{"formula": "K8CaSc6GeS16(110) slab", "sg": "P2/m", "xc": "DFT (r2SCAN)", "surface energy per unit area [J m⁻²]": 0.45}